Computed values

diffusion of the B interstitial or interstitialcy along the Σ5 (310)[001] symmetric tilt grain boundary in diamond-cubic Si, charge state of the defect: 0; PBEsol (remark: not checked against measurements; a filled level lies in the conduction band, so the defect's own charge may not be the cell's); segregation energy from the same defect in bulk Si (negative if bound) -0.55 eV